First-principles data

## AgCd$_{3}$Pd(PO$_{4}$)$_{3}$ [C2/c]
r2SCAN+rVV10 results
theoretical density: 5.52 g cm⁻³
energy above the lowest-energy combination of other phases: 33 meV per atom
E$_{coh}$: 4.66 eV atom⁻¹

## Zr$_{6}$AuBi$_{2}$ [P-62m]
r2SCAN+rVV10 results
theoretical density: 9.39 g cm⁻³
energy above the lowest-energy combination of other phases: -22 meV per atom
E$_{coh}$: 5.46 eV atom⁻¹
DOS at E$_{F}$: 0.62 per eV per atom

## LiSr$_{15}$(O$_{2}$)$_{16}$ [P1]
r2SCAN0 results
theoretical density: 4.49 g cm⁻³
energy above the lowest-energy combination of other phases: 28 meV per atom

## mercuric sulfate [Pmn2$_{1}$]
r2SCAN+rVV10 results
theoretical density: 6.53 g cm⁻³
energy above the lowest-energy combination of other phases: -80 meV per atom
E$_{coh}$: 3.73 eV atom⁻¹
measured: density = 6.47 g/cm³

## NaPdIn$_{2}$Pb$_{2}$ [Cmcm]
DFT (r2SCAN) results
theoretical density: 8.38 g cm⁻³
E$_{coh}$: 2.88 eV atom⁻¹
DOS at E$_{F}$: 0.29 per eV per atom

## ScInS$_{2}$ [R-3m]
r2SCAN+rVV10 results
theoretical density: 4.17 g cm⁻³
E$_{coh}$: 4.77 eV atom⁻¹

## Na$_{2}$SrV$_{4}$O$_{12}$ [P4/nbm]
DFT (r2SCAN) results
theoretical density: 3.17 g cm⁻³
energy above the lowest-energy combination of other phases: -9 meV per atom
E$_{coh}$: 5.65 eV atom⁻¹

## Cs2RbBi2Ta3O12 [Cm]
r2SCAN+rVV10 results
theoretical density: 6.47 g cm⁻³
energy above the lowest-energy combination of other phases: 66 meV per atom
E$_{coh}$: 5.78 eV atom⁻¹

## LiPb$_{4}$GdTh$_{6}$Cl$_{36}$ [P-3]
r2SCAN+rVV10 results
theoretical density: 4.20 g cm⁻³
energy above the lowest-energy combination of other phases: 81 meV per atom
E$_{coh}$: 4.38 eV atom⁻¹

## Ca(BF4)2 [Pnma]
DFT (r2SCAN) results
theoretical density: 2.56 g cm⁻³
energy above the lowest-energy combination of other phases: 11 meV per atom
E$_{coh}$: 5.40 eV atom⁻¹

## Cs$_{3}$GaNb$_{4}$W$_{4}$O$_{24}$ [P1]
r2SCAN+U results
theoretical density: 5.71 g cm⁻³
energy above the lowest-energy combination of other phases: 37 meV per atom

## In2Se3 [Cm], no spin
r2SCAN+rVV10 results
theoretical density: 5.61 g cm⁻³
E$_{coh}$: 3.32 eV atom⁻¹
measured: In2Se3 (phase not stated): density = 5.7 g/cm³, cohesive energy = 3.05 eV per atom (heats of formation)

## Sr$_{6}$Mn$_{2}$Fe$_{2}$O$_{13}$ [P4/mmm]
r2SCAN+U results
theoretical density: 5.34 g cm⁻³
energy above the lowest-energy combination of other phases: 17 meV per atom

## 2H-aluminum phosphide
r2SCAN+rVV10 results
theoretical density: 2.35 g cm⁻³
energy above the lowest-energy combination of other phases: -556 meV per atom
E$_{coh}$: 4.37 eV atom⁻¹
measured: AlP (F-43m): cohesive energy = 193 kcal/mol (four-coordinate structure); AlP (zincblende, F-43m): density = 2.38 g/cm³

## KTi5TaSi10As2 [Imm2]
DFT (r2SCAN) results
theoretical density: 4.83 g cm⁻³
energy above the lowest-energy combination of other phases: 44 meV per atom
E$_{coh}$: 5.02 eV atom⁻¹
DOS at E$_{F}$: 0.27 per eV per atom

## CsBiMoO6 [Pnma]
r2SCAN+U results
theoretical density: 5.96 g cm⁻³
energy above the lowest-energy combination of other phases: 53 meV per atom